DFT results

| compound | case | method | result |
|---|---|---|---|
| gaseous Cu(C2H4) | name: (ethylene)copper | ωB97M-V//ωB97X-D3(BJ) | Cu 4s share of the extra electron's orbital in the fragmented anion 99 %; root-mean-square radius of the extra electron's orbital in the fragmented anion 2.2 Å |
| gaseous CuCl(OH2) | name: aquachlorocopper | ωB97M-V//ωB97X-D3(BJ) | Cu 4s share of the extra electron's orbital in the fragmented anion 73 %; Cl 3p share of the extra electron's orbital in the fragmented anion 9 %; share of the extra electron's orbital in the fragmented anion that lies outside the free atoms' occupied shells 13 %; root-mean-square radius of the extra electron's orbital in the fragmented anion 2.1 Å |